Simulation summary

Crystal; Symmetry; System; Functional; Remark; Result
AlGaBaSe₄; P4/nbm; biaxially strained by -1.5% in the (001) plane; PBEsol; -; lowest optical phonon frequency at Γ (imaginary shown as negative) 30.49 1/cm
WLiKO₄; I4̄; -; LDA; doubtful: it relaxed to a cell whose proportions differ from the given one's by over 8%; lowest optical phonon frequency at Γ (imaginary shown as negative) 134.0 1/cm
CuYBC; P4/nmm; -; PBEsol; -; "lowest optical phonon frequency at Γ (imaginary shown as negative) 124.6 1/cm; phonon-limited basal-plane resistivity at 300 K 20.80 μΩ cm; ρ_ph(300 K) along c 40.92 μΩ cm; total EPC strength λ 0.480; average distance an electron travels between collisions at 300 K 7.996 nm"
Be₆CdS₇; R3m; -; SevenNet-0 (machine-learned potential); -; lowest optical phonon frequency at Γ (imaginary shown as negative) 39.18 1/cm
GaZrSc₂; Pmmm; -; PBEsol; -; lowest optical phonon frequency at Γ (imaginary shown as negative) 123.1 1/cm
Ga2AsSb; P3m1; +2.4% uniaxial strain along [11-20]; MACE-MPA-0 (machine-learned potential); -; lowest optical phonon frequency at Γ (imaginary shown as negative) 38.67 1/cm
ScGe₂SbSe₅; Cm; -; PET-OMat-S (machine-learned potential); -; lowest optical phonon frequency at Γ (imaginary shown as negative) -40.65 1/cm
Al₇As₄Sb₃; R3m; constrained to the Al₇P₄Sb₃ lattice; PBEsol; -; lowest optical phonon frequency at Γ (imaginary shown as negative) 29.64 1/cm
Ba₂N₂Te; C2/m; -; WC; -; lowest optical phonon frequency at Γ (imaginary shown as negative) 74.68 1/cm
Sn₂O₃; R3̄; biaxially strained by +2.4% in the (0001) plane; LDA; doubtful: it relaxed to a cell whose proportions differ from the given one's by over 8%; lowest optical phonon frequency at Γ (imaginary shown as negative) 108.8 1/cm
ordered LiNbSe₁.₅S₀.₅; P3m1; -; PBEsol; -; lowest optical phonon frequency at Γ (imaginary shown as negative) 49.77 1/cm
TlEr₂La; P4/mmm; -; MACE-MPA-0 (machine-learned potential); -; lowest optical phonon frequency at Γ (imaginary shown as negative) 57.87 1/cm
ordered AlP₀.₈Sb₀.₂; I4̄m2; -; GFN1-xTB (tight binding); -; lowest optical phonon frequency at Γ (imaginary shown as negative) 22.18 1/cm
V₄NbZr; F4̄3m; +1% [111] uniaxial strain, lateral dimensions fixed; r²SCAN; -; lowest optical phonon frequency at Γ (imaginary shown as negative) 145.2 1/cm
ω-Ti; -; +0.75% axial strain in the [0001] direction; r²SCAN; -; lowest optical phonon frequency at Γ (imaginary shown as negative) 149.7 1/cm
AuS₂Cl; C222₁; constrained to the AuS₂Br lattice; rVV10; -; lowest optical phonon frequency at Γ (imaginary shown as negative) 37.19 1/cm
Rh₉Ta₂Zr; P3̄m1; +1% axial strain in the [112̄0] direction; PBEsol; -; lowest optical phonon frequency at Γ (imaginary shown as negative) 98.44 1/cm
ordered In₀.₅Ga₀.₅As₀.₅Sb₀.₅; Cc; -; r²SCAN; -; lowest optical phonon frequency at Γ (imaginary shown as negative) 54.35 1/cm
TiNb2Si6; C222; -; PET-MAD-S 1.6 (machine-learned potential); -; lowest optical phonon frequency at Γ (imaginary shown as negative) 171.1 1/cm
Sn₃CdO₄; Pmm2; constrained to the MgSn₃O₄ lattice; r2SCAN+rVV10; -; lowest optical phonon frequency at Γ (imaginary shown as negative) 74.17 1/cm
Ti₃Te; Cmcm; -; HSE06; -; lowest optical phonon frequency at Γ (imaginary shown as negative) 78.76 1/cm
Co₃Si; P6₃/mmc; -; HISS; -; lowest optical phonon frequency at Γ (imaginary shown as negative) -68.06 1/cm
YSeF; P63mc; on the lattice of BiSeF; r²SCAN; -; "lowest optical phonon frequency at Γ (imaginary shown as negative) 42.13 1/cm; average electronic part of the relative permittivity 4.422; n_∞ (orientational average) 2.103; optical anisotropy Δn (n_e − n_o) -0.085"
antimonselite (Sb₂Se₃); -; biaxially strained by -2% in the (010) plane; SevenNet-0+D3(BJ) (machine-learned potential); -; lowest optical phonon frequency at Γ (imaginary shown as negative) 19.94 1/cm
Sr₂TeBr₂; R3̄m; +2.25% axial strain in the [0001] direction; r2SCAN+D3(BJ); -; lowest optical phonon frequency at Γ (imaginary shown as negative) 53.29 1/cm
Ag2ZnPbTe4; I-42m; at 4 GPa; LDA; -; lowest optical phonon frequency at Γ (imaginary shown as negative) 18.12 1/cm
PtCaSiGe₂; I4mm; -; PBEsol; -; lowest optical phonon frequency at Γ (imaginary shown as negative) 102.8 1/cm
BeCdSi2As4; I-4; -2.25% uniaxial strain along [001], other dimensions held; r²SCAN; -; lowest optical phonon frequency at Γ (imaginary shown as negative) 76.55 1/cm
ordered Hg₀.₂₅Zn₀.₇₅S₀.₅Se₀.₅; Pm; -; PBEsol; -; lowest optical phonon frequency at Γ (imaginary shown as negative) 31.28 1/cm
Ta2Pd; P4/nmm; at 2 GPa; r²SCAN; -; lowest optical phonon frequency at Γ (imaginary shown as negative) 81.63 1/cm
ordered Hf₀.₅Zr₀.₅Ni₂Al; P6̄m2; -; PBEsol; -; "lowest optical phonon frequency at Γ (imaginary shown as negative) 116.0 1/cm; phonon-limited basal-plane resistivity at 300 K 19.35 μΩ cm; ρ_ph(300 K) along c 24.47 μΩ cm; total EPC strength λ 0.413; average distance an electron travels between collisions at 300 K 5.426 nm"
ordered Sn₀.₂₅Si₀.₇₅; P3̄m1; +4.5% axial strain in the [0001] direction; PBEsol; -; "lowest optical phonon frequency at Γ (imaginary shown as negative) 48.25 1/cm; orientation-averaged phonon thermal conductivity at 300 K 37.54 W/m-K; basal-plane (⊥ c) lattice thermal conductivity at T = 300 K 44.39 W/m-K; c-axis phonon thermal conductivity κ_ph at T = 300 K 23.84 W/m-K; mean κ_lat of the monoisotopic crystal at T = 300 K 42.54 W/m-K"